DFT results

Task: estimate the scalar-relativistic PBE0 result for a free pair of neutral selenium and bismuth atoms (most stable electronic state found, E = 0 for the dissociated atoms) (remark: not checked against measurements).
Answer: E_int at R = 0.35 Å 9676.6 eV, E_int at R = 0.4 Å 6692.2 eV, E_int at R = 0.45 Å 4723.5 eV, E_int at R = 0.5 Å 3369.3 eV, E_int at R = 0.6 Å 1819.4 eV and E_int at R = 0.7 Å 1061.6 eV

Q: What does scalar-relativistic ωB97M-V give for a free pair of neutral boron and krypton atoms (most stable electronic state found, E = 0 for the dissociated atoms) (remark: not checked against measurements)?
A: The E_int at R = 0.4 Å is 788.5 eV, the E_int at R = 0.45 Å is 572.7 eV, the E_int at R = 0.5 Å is 425.5 eV, the E_int at R = 0.6 Å is 251.2 eV, the E_int at R = 0.7 Å is 159.7 eV and the E_int at R = 0.8 Å is 104.7 eV.